First-principles data

According to RPBE//rev-vdW-DF2, the reaction TiBr4* → TiBr3* + Br* on N/Ti-terminated TiN(100) (remark: this method puts whole depositions too far uphill) has a reaction energy with each species adsorbed separately of 0.48 eV.

According to r²SCAN+rVV10//rev-vdW-DF2, SiN(C(CH3)(NCH3))(CH3)* + H* formation from SiHN(C(CH3)(NCH3))(CH3)* on a (0001)-oriented Ru surface (remark: not checked against measurements) has a reaction energy with each species adsorbed separately of -0.19 eV.

At the optB88-vdW//rev-vdW-DF2 level, the reaction Al(CH3)2Cl* → Al(CH3)Cl* + CH3* on Al-terminated Al3Ta(110) (remark: this method puts whole depositions too far uphill) shows a reaction energy with each species adsorbed separately of 0.23 eV.

According to RPBE//rev-vdW-DF2, Al(CH3CH(CH2)CH3)2* → Al(CH3CH(CH2)CH3)* + CH3CH(CH2)CH3* on the Al/Sc-terminated Al3Sc(111) surface (remark: this method puts whole depositions too far uphill) has a reaction energy with each species adsorbed separately of 0.14 eV.

At the r²SCAN+rVV10 level, the reaction S-S + HF → S-F + H-S of one molecule with one S-S bond in amorphous GeS2 (at one 2.05 Å bond picked for a low transition state and as typical, with the attacked S bonded to 1 S and 1 Ge, and the leaving S to 1 S and 1 Ge at an angle of 100° to the bond) (remark: this method missed its lab check on reaction energies; a learned potential made the glass) shows a ΔrE relative to the infinitely separated molecule and glass, negative if exoergic of 1.22 eV.

At the r²SCAN+rVV10 level, the reaction [C5H5N]H* + Hf(NMe2)4 → [C5H5N]Hf(NMe2)3* + HNMe2 (Hf(NMe2)4 = tetrakis(dimethylamido)hafnium) at a full inhibitor layer of pyridine (bound by pyridine + H* → C5H6N*; 1.4 per nm²) on amorphous TiO2 with 4.1 OH per nm² (1.46 nm² cell) (remark: not checked against measurements; one patch of a glass that a learned potential made; the reference layer relaxed to a lower form) shows an energy of the adsorbed products relative to the separated reactants of -1.88 eV and a ΔEr for non-interacting reactants going to non-interacting products of -1.43 eV.

At the optB88-vdW//r²SCAN+rVV10 level, the reaction Mo(C6H6)2 → C12H11Mo* + H* (by C-H scission) on clean (001) surface of C54-TiSi2 (1.57 nm² supercell) (remark: not checked against measurements; a structure isn't fully relaxed; the slab has a lower form) shows an energy of the adsorbed products relative to the separated reactants of -2.79 eV.

At the rev-vdW-DF2 on r²SCAN+rVV10 geometries level, the reaction Si-N + NH3 → Si-NH2 + H-N of one molecule with one Si-N bond in a-SiN:H with 20 at.% H (Si44N62H26 model) (one site chosen for a low TS energy: bond length 1.78 Å, Si under attack bound to 1 H and 3 N, departing N bound to 3 Si at 107° and 120° from the bond) (remark: the same calculation in r2SCAN+rVV10 missed its lab check on reaction energies; the glass is a bond-switching model) shows a ΔrE relative to the infinitely separated molecule and glass, negative if exoergic of -0.71 eV.

According to HSE06-D3(BJ)//r²SCAN+rVV10, the reaction SiH2(g) + H* → SiH3* (insertion in a surface bond) at a surface Si atom on H-passivated Si(001)-(2×1) with +3.0% biaxial in-plane strain (2.51 nm² surface cell) (remark: not checked against measurements; a structure isn't fully relaxed) has an energy change on going from the separated reactants to the product of -3.03 eV.

At the r²SCAN+rVV10//rev-vdW-DF2 level, the reaction Al(CH3CH(CH2)CH3)2(EtCp)* → Al(CH3CH(CH2)CH3)2* + (EtCp)* on Al/Co-terminated CoAl(110) (remark: this method puts whole depositions too far uphill; the program warned about an electronic state; the slab's lower magnetic state isn't used) shows a reaction energy with each species adsorbed separately of -0.08 eV.

According to RPBE//r²SCAN+rVV10, the reaction Br* + H* → HBr(g) (recombinative desorption) at two neighbouring atoms of a step's edge (Si-Br and Ge-H) on otherwise H-covered Si(001)-2×1 with unrebonded SB steps (4.73 nm² cell) (remark: not checked against measurements; a state with two lone dangling bonds may have a lower, spin-polarized form; its electronic state is in doubt) has a ΔE to the non-interacting products (reaction energy) of 2.22 eV.

At the rev-vdW-DF2 level, the reaction W(CH3)3(CH)* → W(CH3)3* + CH* on W(110) (remark: this method puts whole depositions too far uphill) shows a reaction energy with each species adsorbed separately of -0.28 eV.

At the r²SCAN+rVV10//rev-vdW-DF2 level, the reaction Ni(CH2CHCH2)(Cp)* → Ni(CH2CHCH)(Cp)* + H* on Ni(111) (remark: this method puts whole depositions too far uphill) shows a reaction energy with each species adsorbed separately of -1.85 eV.

According to optB88-vdW//rev-vdW-DF2, the surface step Ir(CF3C(O)CC(CF3)O)(CO)2* → Ir(CO)2* + CF3C(O)CC(CF3)O* on the Ir(211) surface (remark: this method puts whole depositions too far uphill) has a reaction energy with each species adsorbed separately of -0.95 eV.

At the rev-vdW-DF2 level, BHBr2(ads) → BHBr(ads) + Br(ads) on the Mo(110) surface (remark: not checked against measurements) shows a reaction energy with each species adsorbed separately of -1.13 eV.

At the rev-vdW-DF2 level, the reaction chain-C6* → CCCCC* + C* on Ni-terminated δ-Ni2Si(100) (axes b < a < c) (chain-C6: a chain of bare carbon atoms) (remark: not checked against measurements) shows a reaction energy with each species adsorbed separately of 0.96 eV.

At the RPBE//rev-vdW-DF2 level, HCl* dissociation to Cl* and H* on the Al/Ir-terminated IrAl(110) surface (remark: not checked against measurements) shows a reaction energy with each species adsorbed separately of -1.08 eV.

According to rev-vdW-DF2, the reaction Co(EtCp)2* → Co(EtCp)* + (EtCp)* on Si-terminated CoSi2(111) (remark: this method puts whole depositions too far uphill) has a reaction energy with each species adsorbed separately of -1.38 eV.

According to optB88-vdW//rev-vdW-DF2, the reaction AlH(acac)* → Al(acac)* + H* on Rh(111) (acac: acetylacetonate) (remark: this method puts whole depositions too far uphill) has a reaction energy with each species adsorbed separately of 0.05 eV.

At the rev-vdW-DF2//r²SCAN+rVV10 level, the reaction C7H5O2* + H* → PhCOOH at a full inhibitor layer of benzoic acid (bound by PhCOOH + NH2* → C7H5O2* + NH3; 4.3 per nm²) on a-Si3N4 with 4.3 NH2/nm² and 4.3 NH/nm² (1.16 nm² supercell) (remark: r2SCAN+rVV10 missed its lab check on layers' densities and losses; its edge-sharing tetrahedra may be unusually reactive; one patch of a glass that a learned potential made; other bonds change too; the slab has a lower form) shows a reaction energy ΔE, products in the adsorbed state of 2.20 eV, an overall reaction energy to the desorbed, non-interacting products of 3.15 eV and a ΔE_des (gaseous product) of 0.95 eV.

According to optB88-vdW//r²SCAN+rVV10, the reaction [C4H7O2]* + Mo(CO)6 → [C4H7O2]Mo(CO)5* + CO at a full inhibitor layer of butanoic acid (bound by nPrCOOH + OH* → C4H7O2* + H2O; 3.4 per nm²), less one molecule per cell, on a-SiO2 (4.1 OH/nm²) (1.45 nm² supercell) (remark: not checked against measurements; one patch of a glass that a learned potential made; the slab has a lower form) has an energy of the adsorbed products relative to the separated reactants of 0.18 eV and a ΔEr for non-interacting reactants going to non-interacting products of 0.20 eV.

According to RPBE//rev-vdW-DF2, SiHF* → SiH* + F* on the Si-terminated TaSi2(10-12) surface (remark: not checked against measurements; the surface itself rearranges) has a reaction energy with each species adsorbed separately of -0.09 eV.

At the RPBE//rev-vdW-DF2 level, the surface reaction TiF2* + H* → TiF* + HF* on the Al-terminated Al3Ti(110) surface (remark: this method puts whole depositions too far uphill) shows a reaction energy with each species adsorbed separately of 1.53 eV.

According to PBE0-D3(BJ) on r²SCAN+rVV10 geometries, the reaction Si-CH3 + NH3 → Si-NH2 + CH4 of one molecule with one Si-CH3 bond in hydrogenated amorphous silicon carbide (SiC:H) with 42% H (modelled as Si40C44H60) (at one 1.88 Å bond picked as typical, with the attacked Si bonded to 4 C, and the leaving C to 3 H and 1 Si at angles of 106°, 108° and 120° to the bond) (remark: the same calculation in r2SCAN+rVV10 missed its lab check on reaction energies; the glass is a bond-switching model) has a final-state energy relative to the free reactant molecule and pristine glass (by-product in the gas phase, negative if exoergic) of -0.65 eV.

According to r²SCAN+rVV10//rev-vdW-DF2, the reaction Mo(HCl)(NH)Cl3* → Mo(NH)Cl3* + HCl* on Mo/N-terminated β-Mo2N(001) (remark: this method puts whole depositions too far uphill; the program warned about an electronic state) has a reaction energy with each species adsorbed separately of -0.01 eV.

According to optB88-vdW//rev-vdW-DF2, the reaction Mo(CH3C(CH2)(CH3)N)((CH3)3CN)* → Mo((CH3)3CN)* + CH3C(CH2)(CH3)N* on Si-terminated hexagonal MoSi2(10-11) (remark: this method puts whole depositions too far uphill) has a reaction energy with each species adsorbed separately of 0.15 eV.

According to RPBE//rev-vdW-DF2, SiH2F2_ad → SiHF2_ad + H_ad on IrSi (011) (Si-terminated, axes b < a < c) (remark: not checked against measurements) has a reaction energy with each species adsorbed separately of -1.33 eV.

According to HSE06-D3(BJ)//r²SCAN+rVV10, the reaction O-H* + Ru(chd)(CO)3 → O-Ru(CO)3(chd·H)* (Ru(chd)(CO)3 = tricarbonyl(1,3-cyclohexadiene)ruthenium) on a-Al2O3 (7.2 OH/nm²) (1.11 nm² supercell) (remark: not checked against measurements; one patch of a glass that a learned potential made; the slab has a lower form) has an energy of the adsorbed products relative to the separated reactants of 0.19 eV.

At the r²SCAN+rVV10//rev-vdW-DF2 level, AlH2(CH3)* → AlH(CH3)* + H* on the Al-terminated RuAl(100) surface (remark: this method puts whole depositions too far uphill) shows a reaction energy with each species adsorbed separately of 1.04 eV.

According to r²SCAN+rVV10//rev-vdW-DF2, the reaction CCCC* → 2 C2* on Co/Si-terminated CoSi(100) (remark: not checked against measurements; the slab's lower magnetic state isn't used) has a reaction energy with each species adsorbed separately of -0.54 eV.

According to rev-vdW-DF2, the reaction Rh(CH2CHCH2)* → Rh(CH2CHCH)* + H* on Si-terminated MnP-type RhSi(011) (axes b < a < c) (remark: this method puts whole depositions too far uphill) has a reaction energy with each species adsorbed separately of 0.61 eV.

At the RPBE//rev-vdW-DF2 level, CO2(ads) → CO(ads) + O(ads) on the Co(0001) surface (remark: not checked against measurements) shows a reaction energy with each species adsorbed separately of -0.49 eV.